First-principles data

* Ca3Al2O6 (space group I4/mmm), P substituting for O (next to 1 Al), 1 in 30: r2SCAN lattice constant a 3.672 Å, unit-cell edge length c 19.27 Å, mean nearest-neighbor distance d$_{NN}$ of the dopant site 2.254 Å, volume change per atom 2.991 %
* Pd$_6$SiSb$_2$(10$\bar{1}$0) surface (space group P$\bar{6}$2m, #189), film thickness 6.0 Å: r2SCAN+SOC D(E) averaged from about 0.2 eV below to about 0.2 eV above E$_F$ 0.482 states/eV per atom
* W$_2$Cr$_3$V$_3$ (space group R$\bar{3}$m, #166): MACE-MPA-0 (machine-learned potential) E$_f$ 0.0 eV/atom
* LiCdInTe2Se (space group P1): TPSSh V/N 32 Å³/atom